Calculated properties

Formula & Theory & Remark & Result \\
\hline
splitting of surface-bound CCCC into 2 surface-bound C2 fragments on aluminum-terminated Al₃Ta(110) & optB88-vdW//rev-vdW-DF2 & the same calculation in rev-vdW-DF2 missed its lab check & activation barrier from the adsorbed reactant 0.69 eV \\
the reaction N(CH3)2* → CH3NCH2* + H* on Al/Co-terminated CoAl(110) & r2SCAN+rVV10//rev-vdW-DF2 & the same calculation in rev-vdW-DF2 missed its lab check; the slab's lower magnetic state isn't used & activation barrier from the adsorbed reactant 0.29 eV \\
the reaction Ta(N(CH3)2)4* → Ta(N(CH3)2)3* + N(CH3)2* on Si-terminated TaSi2(10-12) & RPBE//rev-vdW-DF2 & - & activation barrier from the adsorbed reactant 0.66 eV \\
the reaction WBr5* → WBr4* + Br* on W(110) & rev-vdW-DF2 & this method missed its lab check; it probably has a faster way to split; further bonds break past the saddle & activation barrier from the adsorbed reactant 0.02 eV; energy of the transition state relative to the gas-phase reactant -6.13 eV \\
the reaction SiCl(CH3)3* → SiCl(CH3)2* + CH3* on Co(0001) & optB88-vdW//rev-vdW-DF2 & the same calculation in rev-vdW-DF2 missed its lab check; the path may rise further; only an estimate, as no saddle converged; further bonds break past the saddle & activation barrier from the adsorbed reactant 1.11 eV; energy of the transition state relative to the gas-phase reactant 0.46 eV \\
Al(CH₃)Cl* → AlCl* + CH₃* on Al-terminated θ-CuAl₂(001) & optB88-vdW//rev-vdW-DF2 & the same calculation in rev-vdW-DF2 missed its lab check & activation barrier from the adsorbed reactant 0.63 eV \\
loss of one F atom from adsorbed CH₃F to the surface, forming CH₃* and F*, on Al-terminated RuAl(100) & optB88-vdW//rev-vdW-DF2 & the same calculation in rev-vdW-DF2 missed its lab check; a structure isn't fully relaxed & activation barrier from the adsorbed reactant 0.26 eV; energy of the transition state relative to the gas-phase reactant -0.08 eV \\
elementary step SiHCl₃* + * → SiHCl₂* + Cl* on Mo(110) & RPBE//rev-vdW-DF2 & the path may rise further; it probably has a faster way to split; only an estimate, as no saddle converged; further bonds break past the saddle; the reactant is unbound in this method, so this means little; the top lies below the separated reactants or products & activation barrier from the adsorbed reactant -0.18 eV \\